{"compound": "gas-phase dissociation Hf(OiPr) → Hf + OiPr", "method": "PBE0-D3(BJ)//ωB97X-D3(BJ)", "remark": "not checked against measurements; an atom's spin-orbit lowering may be too small", "BDE(0 K) [eV]": 5.18}
{"compound": "gas-phase dissociation HfCp2(NH2) → HfCp(NH2) + Cp", "method": "ωB97M-V//ωB97X-D3(BJ)", "remark": "not checked against measurements; spin-contaminated", "BDE(0 K) [eV]": 4.62}
{"compound": "gas-phase dissociation Mo(CO)3(PMe3) → Mo(CO)2(PMe3) + CO", "method": "r²SCAN-D4//ωB97X-D3(BJ)", "remark": "not checked against measurements", "BDE(0 K) [eV]": 2.10}
{"compound": "reaction Sc(NH₂)₂(g) → Sc(NH₂)(g) + NH₂(g)", "method": "r²SCAN-D4//ωB97X-D3(BJ)", "remark": "not checked against measurements", "BDE(0 K) [eV]": 3.91}